With HSE06, we obtain for a C_{N}-Vac_{N} pair in beta-Si3N4 (charge +1, spin 1/2, on the N site with 3 Si at a mean 1.74 Å and the N site with 3 Si at a mean 1.74 Å, about C1 symmetry, nucleus: Si with 4 N at 1.72 to 1.75 Å, 4.47 Å from the atom with the most spin) (remark: this charge is never the stable one; the isotropic part lacks core polarization) a smallest-magnitude principal value of the ²⁹Si hyperfine tensor of -6.06 MHz, a median-magnitude eigenvalue of A(²⁹Si) of -6.13 MHz and a largest-magnitude principal component of A(²⁹Si) of -8.43 MHz.
With HSE06, we obtain for a Sb_{Si}-Vac_{Si} pair in diamond cubic Si (space group Fd-3m) (charge 0, spin 1/2, about Cs symmetry, nucleus: Si with 3 Si at 2.34 to 2.35 Å, with the most spin) (remark: the ground state is unsure; the isotropic part lacks core polarization) a smallest-magnitude principal value of the ²⁹Si hyperfine tensor of -255 MHz, a median-magnitude eigenvalue of A(²⁹Si) of -256 MHz and a largest-magnitude principal component of A(²⁹Si) of -423 MHz.
With HSE06, we obtain for a P_{Si}-P_{Si} pair in low quartz (SiO2) (charge +1, spin 1/2, about C1 symmetry, nucleus: Si with 4 O at 1.60 to 1.64 Å, 3.01 Å from the atom with the most spin) (remark: this charge is never the stable one; the isotropic part lacks core polarization) a smallest-magnitude principal value of the ²⁹Si hyperfine tensor of 0.98 MHz, a median-magnitude eigenvalue of A(²⁹Si) of 3.15 MHz and a largest-magnitude principal component of A(²⁹Si) of 3.77 MHz.
Calculations on a vacancy of Ge in zinc-blende SiGe (space group F-43m) (an ordered alloy, charge -2, spin 1, about D2d symmetry, nucleus: Si with 4 Ge at 2.40 to 2.41 Å, 4.19 Å from the atom with the most spin, mean of 8 alike) with HSE06 (remark: a lower, rearranged state exists; the state is in doubt; the isotropic part lacks core polarization) yield a smallest-magnitude principal value of the ²⁹Si hyperfine tensor of -4.81 MHz, a median-magnitude eigenvalue of A(²⁹Si) of -4.88 MHz and a largest-magnitude principal component of A(²⁹Si) of -8.38 MHz.
Calculations on interstitial C in 3C-SiC (space group F-43m) (3C polytype, charge 0, spin 1, about D2d symmetry, nucleus: Si with 4 C at 1.88 to 1.90 Å, 3.05 Å from the atom with the most spin, mean of 4 alike) with HSE06 (remark: the isotropic part lacks core polarization) yield a smallest-magnitude principal value of the ²⁹Si hyperfine tensor of -3.58 MHz, a median-magnitude eigenvalue of A(²⁹Si) of -3.64 MHz and a largest-magnitude principal component of A(²⁹Si) of -4.78 MHz.
Calculations on a N_{O}-H_{i} pair in zircon-type HfSiO4 (charge +1, spin 1/2, about C1 symmetry, nucleus: Si with 3 O at 1.60 to 1.61 Å and 1 N at 1.75 Å, 1.75 Å from the atom with the most spin) with HSE06 (remark: this charge is never the stable one; the isotropic part lacks core polarization) yield a smallest-magnitude principal value of the ²⁹Si hyperfine tensor of 27.8 MHz, a median-magnitude eigenvalue of A(²⁹Si) of 28.5 MHz and a largest-magnitude principal component of A(²⁹Si) of 29.0 MHz.
Calculations on O on N's site next to a vacancy of N in Si2N2O (space group Cmc21) (charge -1, spin 1/2, about C1 symmetry, nucleus: Si with 1 O at 1.68 Å, 2 N at 1.76 to 1.80 Å and 1 Si at 2.36 Å, 2.36 Å from the atom with the most spin) with HSE06 (remark: the isotropic part lacks core polarization) yield a smallest-magnitude principal value of the ²⁹Si hyperfine tensor of -133 MHz, a median-magnitude eigenvalue of A(²⁹Si) of -141 MHz and a largest-magnitude principal component of A(²⁹Si) of -190 MHz.